[r²SCAN+rVV10] Ba2ZrO4(001) [I4/mmm] deposited on SrTe(100) [Fm-3m]: work of interfacial separation = 0.433 J m-2, shortest distance across the interface = 2.56 Å, dipole-induced potential shift at the interface = -1.42 eV
[r²SCAN+rVV10 with HSE06 band edges] ZrS(001) [P4/nmm] on top of KYS2(10-14) [R-3m] (remark: this method failed a lab check: a barrier's change between two metals on one substrate): ΦBn = 0.875 eV, ΦBp = 2.38 eV
[r²SCAN+rVV10] MoO2(101) [P42/mnm] deposited on CaMg2As2(0001) [P-3m1] (remark: this method failed a lab check: work of separation): work of interfacial separation = 1.38 J m-2
[r²SCAN+rVV10] CuAl2(110) [I4/mcm] deposited on Ga2O3(0001) [R-3c]: shortest distance across the interface = 1.87 Å, dipole-induced potential shift at the interface = 1.26 eV
[r²SCAN+rVV10 with HSE06 band edges] LuPd(100) [Pm-3m] on top of Cu2ZnGeSe4(001) [I-42m] (remark: this method failed a lab check: a barrier's change between two metals on one substrate): ΦBn = 0.445 eV, ΦBp = 0.351 eV
[r²SCAN+rVV10] NbSe2(0001) [P63/mmc] deposited on AgAlSe2(110) [I-42d], coincidence cell 3 (remark: this method failed a lab check: work of separation): work of interfacial separation = 0.209 J m-2
[r2SCAN] AlTiN2 (P4/mmm): first-step mass gain due to Cu uptake = 130.4 %
[r²SCAN+rVV10] Pt(111) [Fm-3m] deposited on Ag(111) [Fm-3m], coincidence cell 2: work of interfacial separation = 3.51 J m-2, shortest distance across the interface = 2.82 Å, work function of the film minus that of the substrate = 1.25 eV
[r²SCAN+rVV10 with HSE06 band edges] Fm-3m Au(100) on P213 RuSi(100) (remark: this method failed a lab check: a barrier's change between two metals on one substrate): ΦBn = 0.431 eV, ΦBp = 0.265 eV
[r²SCAN+rVV10 with HSE06 band edges] Na2PtO2(001) [Immm]/GaAs(110) [F-43m] interface: VBM of the film relative to the substrate = 0.413 eV, CBM of the film relative to the substrate = 2.30 eV
[HSE06 with spin–orbit coupling] GaAs1−xPx (x = 0.75)/AlP interface, (001) orientation, at the in-plane lattice constant of GaP: CBM of the second layer relative to the first layer = -0.592 eV, VBM of the first layer relative to the second layer = 0.809 eV, calculated band gap Eg of the first layer = 1.99 eV, calculated band gap Eg of the second layer = 2.20 eV
[r²SCAN with HSE06 band edges] a-ZrO2 covered by Pd3Ni (remark: a learned potential made the glass; doubtful): ΦBp = 3.07 eV
[r²SCAN+rVV10] Pnma YAlO3(110) on Pnma BaI2(001): work of interfacial separation = 0.846 J m-2, shortest distance across the interface = 2.54 Å, dipole-induced potential shift at the interface = -0.295 eV
[r²SCAN+rVV10] Pm-3m Cu3Au(100) on Im-3m Ta(100): work of interfacial separation = 3.88 J m-2, shortest distance across the interface = 2.57 Å, work function of the film minus that of the substrate = 0.712 eV
[HSE06 with spin–orbit coupling] GaAs/InxAl1−xAs (x = 0.1875) interface, (001) orientation, at the in-plane lattice constant of GaAs: CBM of the second layer relative to the first layer = 0.140 eV, VBM of the first layer relative to the second layer = 0.404 eV, calculated band gap Eg of the first layer = 1.30 eV, calculated band gap Eg of the second layer = 1.85 eV
[r²SCAN+rVV10] Li2O(111) [Fm-3m] deposited on LaGaO3(110) [Pnma]: work of interfacial separation = 0.839 J m-2, shortest distance across the interface = 1.91 Å, dipole-induced potential shift at the interface = -0.544 eV
[r²SCAN+rVV10 with HSE06 band edges] In(101) on AlF3(01−12) (rhombohedral trifluoride structure): ΦBn = 1.36 eV
[r²SCAN+rVV10] Fd-3m ZnAl2S4(110) on F-43m BeTe(110): work of interfacial separation = 0.479 J m-2, shortest distance across the interface = 2.13 Å, dipole-induced potential shift at the interface = -0.724 eV
[r2SCAN] Mo3La on amorphous ZrO2 (remark: a learned potential made the glass; this method failed a lab check: effective work function on HfO₂): effective work function of the metal on the dielectric = 3.61 eV
[r²SCAN+rVV10 with HSE06 band edges] Si(100) [Fd-3m]/ZnO(11-20) [P63mc] interface: VBM of the film relative to the substrate = 2.27 eV, CBM of the film relative to the substrate = 0.865 eV [experiment: the interface of ZnO with Si: valence band offset = 3.37 eV (Si's edge is the higher, film, B-doped hydrogenated microcrystalline Si on Al-doped ZnO, corrected for band bending, hard X-ray photoelectron spectroscopy)]
[r²SCAN+rVV10] ScPd3(100) [Pm-3m] deposited on Cu(111) [Fm-3m], coincidence cell 2: work of interfacial separation = 3.20 J m-2, shortest distance across the interface = 2.41 Å, work function of the film minus that of the substrate = -0.224 eV
[r²SCAN+rVV10] Fm-3m NbN(100) on Pm-3m ZrIr3(100): work of interfacial separation = 3.88 J m-2, shortest distance across the interface = 2.18 Å, work function of the film minus that of the substrate = -1.97 eV
[r²SCAN+rVV10] Fm-3m Ag(111) on C2221 Y3TaO7(110) (remark: this method failed a lab check: work of separation): work of interfacial separation = 0.956 J m-2
[r²SCAN+rVV10] Mg(0001) [P63/mmc] deposited on MgSiN2(100) [Pna21] (remark: this method failed a lab check: work of separation): work of interfacial separation = 1.45 J m-2
[r²SCAN+rVV10 with HSE06 band edges] Au(111) [Fm-3m] on top of RbLaO2(10-14) [R-3m], coincidence cell 2 (remark: this method failed a lab check: a barrier's change between two metals on one substrate): ΦBn = 3.06 eV, ΦBp = 1.69 eV
[r²SCAN+rVV10] BaS3(001) [P-421m] deposited on MgO(100) [Fm-3m]: work of interfacial separation = 0.320 J m-2, shortest distance across the interface = 2.78 Å, dipole-induced potential shift at the interface = -0.161 eV
[r²SCAN+rVV10] PtSi(101) [Pnma] deposited on AlGaAs2(112) [P-4m2] [zincblende (110)] (remark: this method failed a lab check: work of separation): work of interfacial separation = 1.64 J m-2
[r²SCAN+rVV10] I4/mmm Sr2TiO4(001) on Fd-3m Ge(100), fit 3: work of interfacial separation = 0.892 J m-2, shortest distance across the interface = 1.84 Å, dipole-induced potential shift at the interface = -2.88 eV
[r²SCAN+rVV10] P312 SrGeTeO6(11-22) on Cmc21 Ag5SbS4(110): work of interfacial separation = 0.704 J m-2, shortest distance across the interface = 2.16 Å, dipole-induced potential shift at the interface = -0.183 eV
[r²SCAN+rVV10 with HSE06 band edges] LiBr(100) [Fm-3m]/Tb2O2Te(102) [I4/mmm] interface (remark: 4f levels left out): VBM of the film relative to the substrate = -3.33 eV, CBM of the film relative to the substrate = 1.04 eV
[r²SCAN+rVV10] Ti5Al2C3(0001) [R-3m] deposited on SrS(100) [Fm-3m] (remark: this method failed a lab check: work of separation): work of interfacial separation = 1.15 J m-2
[r²SCAN+rVV10] Pnma GdAlO3(100) on Pca21 HfO2(110): work of interfacial separation = 2.48 J m-2, shortest distance across the interface = 2.06 Å, dipole-induced potential shift at the interface = 0.220 eV